compound, symmetry, case, theory, remark, result
TaNbPt, Fmmm, -, DFT-LDA, -, "near-Fermi-level density of states (DOS, window half-width ≈ 0.2 eV) 0.871 states/eV per atom"
HfV2In, P4/mmm, in the unit cell of HfZr2In, OFR2, -, "near-Fermi-level density of states (DOS, window half-width ≈ 0.2 eV) 1.078 states/eV per atom; near-E_F spin polarization -38.40 %; maximum local spin moment 1.900 Bohr magnetons"
Y3TiN, Pm-3m, -, DFT-LDA, -, "near-Fermi-level density of states (DOS, window half-width ≈ 0.2 eV) 1.508 states/eV per atom; near-E_F spin polarization 11.72 %; maximum local spin moment 0.894 Bohr magnetons"
Ru3Ag2Co2, C2/m, -, r²SCAN, -, "near-Fermi-level density of states (DOS, window half-width ≈ 0.2 eV) 0.979 states/eV per atom; near-E_F spin polarization -15.37 %; maximum local spin moment 1.930 Bohr magnetons"
VFeCoAg, Pmmm, -, MVS, doubtful, "near-Fermi-level density of states (DOS, window half-width ≈ 0.2 eV) 0.860 states/eV per atom; ⟨v_F⟩ 2.067 10⁵ m/s; near-E_F spin polarization -63.98 %; maximum local spin moment 2.550 Bohr magnetons"
Mg2TaO3, P-3m1, -, sX-LDA, -, "near-Fermi-level density of states (DOS, window half-width ≈ 0.2 eV) 0.116 states/eV per atom"
Au2AgSn6, C2/m, -, r²SCAN, -, "near-Fermi-level density of states (DOS, window half-width ≈ 0.2 eV) 0.399 states/eV per atom"
RhCo2Ru2Al5, P4/mmm, -, HSE, doubtful, "near-Fermi-level density of states (DOS, window half-width ≈ 0.2 eV) 0.225 states/eV per atom"
Sc6RuSe2, P-62m, -, DFT-LDA, -, "near-Fermi-level density of states (DOS, window half-width ≈ 0.2 eV) 1.020 states/eV per atom"
Ru2Rh3Ag3, Pmm2, -, HSE, -, "near-Fermi-level density of states (DOS, window half-width ≈ 0.2 eV) 0.273 states/eV per atom; near-E_F spin polarization -17.29 %; maximum local spin moment 2.372 Bohr magnetons"
Nb5W2, R-3m, -, HSE12s+SOC, -, "near-Fermi-level density of states (DOS, window half-width ≈ 0.2 eV) 0.886 states/eV per atom"
Sr2RuRhO6, R-3, -, TPSS, -, "near-Fermi-level density of states (DOS, window half-width ≈ 0.2 eV) 0.133 states/eV per atom; near-E_F spin polarization -11.05 %; maximum local spin moment 1.698 Bohr magnetons"
Co2Ge3, C2/c, -, GGA-PBEsol, -, "near-Fermi-level density of states (DOS, window half-width ≈ 0.2 eV) 0.438 states/eV per atom"
TaNbC2, P-3m1, -, GGA-PBEsol, doubtful, "near-Fermi-level density of states (DOS, window half-width ≈ 0.2 eV) 0.482 states/eV per atom"
Ti3Rh2Cu2Al, Pmm2, in the unit cell of Ti3Co2Cu2Al, r²SCAN, -, "near-Fermi-level density of states (DOS, window half-width ≈ 0.2 eV) 0.676 states/eV per atom"
TlIrS2, P63/mmc, -, WC, -, "near-Fermi-level density of states (DOS, window half-width ≈ 0.2 eV) 0.252 states/eV per atom"
Zr3Se2Te4, P-3m1, -, r²SCAN+rVV10, -, "near-Fermi-level density of states (DOS, window half-width ≈ 0.2 eV) 0.243 states/eV per atom"
IrRuO3, Pm-3m, -, r²SCAN+SOC, doubtful, "near-Fermi-level density of states (DOS, window half-width ≈ 0.2 eV) 1.054 states/eV per atom; maximum local spin moment 2.059 Bohr magnetons; largest magnitude of the atomic orbital moment μ_L 1.002 Bohr magnetons"
zinc peroxide, I41/amd, -, GGA-PBEsol, -, "near-Fermi-level density of states (DOS, window half-width ≈ 0.2 eV) 1.075 states/eV per atom; relative energy vs. the Pa-3 polymorph 564.1 meV per atom"
copper cadmium tin selenide, Pmm2, -, AM05, -, "near-Fermi-level density of states (DOS, window half-width ≈ 0.2 eV) 0.091 states/eV per atom"
In3NSb2, Cm, -, GGA-PBEsol, "doubtful: the cells may differ in a second way, such as a distortion that only some of them made, so their differences needn't come from the stated change", "near-Fermi-level density of states (DOS, window half-width ≈ 0.2 eV) 0.376 states/eV per atom"
NiNb2S4Se2, C2/m, +2.4% shear strain between [001] and [010], DFT-LDA, -, "near-Fermi-level density of states (DOS, window half-width ≈ 0.2 eV) 0.195 states/eV per atom"
CsCl-type TiAu, -, -, DFT-LDA, doubtful, "near-Fermi-level density of states (DOS, window half-width ≈ 0.2 eV) 1.763 states/eV per atom"
ZrIr2Co, P4/mmm, "(100) biaxial strain, ε = -1.2%", mBEEF, -, "near-Fermi-level density of states (DOS, window half-width ≈ 0.2 eV) 0.725 states/eV per atom; ⟨v_F⟩ 4.453 10⁵ m/s; energy relative to the unstrained structure 6.446 meV per atom; mean biaxial stress (tension positive) -5.909 GPa"
Hf3Zr3PdSb2, P-62m, "(0001) biaxial strain, ε = +1.5%", SCAN, -, "near-Fermi-level density of states (DOS, window half-width ≈ 0.2 eV) 0.553 states/eV per atom"
Ge2S2SeTe, Pm, +1% biaxial strain in the (100) plane, r²SCAN+D3(BJ), -, "near-Fermi-level density of states (DOS, window half-width ≈ 0.2 eV) 0.246 states/eV per atom; energy relative to the unstrained structure 2.105 meV per atom; mean biaxial stress (tension positive) 1.474 GPa"
CrRu3, Pm-3m, uniaxial strain ∥ [001]: +0.8%, LAK, -, "near-Fermi-level density of states (DOS, window half-width ≈ 0.2 eV) 1.048 states/eV per atom; ⟨v_F⟩ 4.509 10⁵ m/s; energy relative to the unstrained structure 0.617 meV per atom; tension-positive uniaxial stress 1.990 GPa"
Pd4AuIn, C2/m, "(001) biaxial strain, ε = -0.8%", GGA-PBEsol, -, "near-Fermi-level density of states (DOS, window half-width ≈ 0.2 eV) 0.472 states/eV per atom; energy relative to the unstrained structure 1.351 meV per atom; mean biaxial stress (tension positive) -1.625 GPa"
tetragonal dimolybdenum boride, I4/mcm, "(001) biaxial strain, ε = +1%", rSCAN, -, "near-Fermi-level density of states (DOS, window half-width ≈ 0.2 eV) 0.687 states/eV per atom"
SrLa2Cu3Ag3, P-62m, +0.8% uniaxial strain along [11-20], GGA-PBEsol, -, "near-Fermi-level density of states (DOS, window half-width ≈ 0.2 eV) 0.649 states/eV per atom; energy relative to the unstrained structure 0.209 meV per atom; tension-positive uniaxial stress 0.347 GPa"
ZrTa3Si2, Fmm2, -, r²SCAN, -, "near-Fermi-level density of states (DOS, window half-width ≈ 0.2 eV) 0.554 states/eV per atom"
SrMgNi4Sn2, R-3m, in the unit cell of SrMgPd4Sn2, r²SCAN, "doubtful: a control may not isolate what it is meant to, or may not be quite as described", "near-Fermi-level density of states (DOS, window half-width ≈ 0.2 eV) 0.617 states/eV per atom"